Simulation summary

## monoclinic HfO<sub>2</sub>, Ta<sub>Hf</sub>, net charge -1, spin quantum number 1, approx. C1 local symmetry
r2SCAN on HSE06 geometries results
net spin on all the Hf atoms: 0.25 electrons
net spin on all the O atoms: 0.54 electrons
net spin on all the Ta atoms: 1.21 electrons